crystal  symmetry  method  result
tetragonal Cu2GaInS4  I-4  r²SCAN + SOC  SO split-off energy 0.052 eV; spin splitting of the valence band 0.00 meV; valence-band spin-splitting constant 0.06 eV Å; conduction band spin-splitting energy 0.00 meV
tetragonal C10H4Cl8N2Zn  P42nm  r²SCAN+rVV10  bulk modulus B 14 GPa